Compound & Space group & Case & Theory & Remark & Result & experiment \\
\hline
YRh$_2$As & Pnma, no. 62 & (101) face & r²SCAN & on (101), C next to Rh and Y, H to Rh & CH$_4$ dissociation barrier starting from the gas-phase molecule at the r2SCAN level 0.49 eV; r²SCAN barrier height ΔE‡ for dissociating adsorbed CH$_4$ 0.75 eV; CH$_4$ dissociation TS energy (r2SCAN) 0.49 eV & - \\
PbHgS$_2$ & R$\bar{3}$m, no. 166 & (10$\bar{1}$7) face & r2SCAN+rVV10 & - & γ$_{surf}$ 0.40 J m-2 & - \\
BSe (boron monoselenide) & Cmc2$_1$, no. 36 & - & r2SCAN+D4 & - & net spin moment 0.00 μB/atom & - \\
La$_3$CuS$_5$ & Pnma, no. 62 & - & r²SCAN & - & net spin moment 0.00 μB/atom & - \\
A-type Y2O3 & P-3m1 & no spin & r²SCAN & - & ΔE$_f$ -3.82 eV per atom & Y2O3 (C): formation enthalpy = -1905.3 kJ/mol (298 K) \\
SrZn3Ti4O12 & Im-3 & - & G0W0 with spin-orbit coupling & - & computed band gap E$_g$ 3.78 eV & - \\
Nb$_2$CuZn$_2$Al & C2/m, no. 12 & - & r²SCAN & - & modulus of rigidity (G) 101 GPa; E-modulus 251 GPa & - \\
Pb$_2$(PO$_4$)I & P2$_1$/c, no. 14 & - & r²SCAN & - & volume per atom 20.3 Å3/atom & - \\
C49 titanium disilicide & Cmcm, no. 63 & (130) face & GGA-PBEsol & - & WF 4.30 eV & TiSi2 (Fddd): work function = 4 eV (approximate mid-value of reported values) \\
MoTe$_5$O$_{18}$ & P$\bar{3}$, no. 147 & - & r2SCAN+rVV10 & - & ΔE$_f$ -1.20 eV per atom & - \\
Y$_2$Rh$_2$Si & C2/c, no. 15 & - & r²SCAN & - & volume per atom 19.5 Å3/atom & - \\
GdAgMg$_8$Hg$_{22}$Te$_{32}$ & P$\bar{4}$2m, no. 111 & - & r2SCAN+rVV10 & - & volume per atom 34.5 Å3/atom & - \\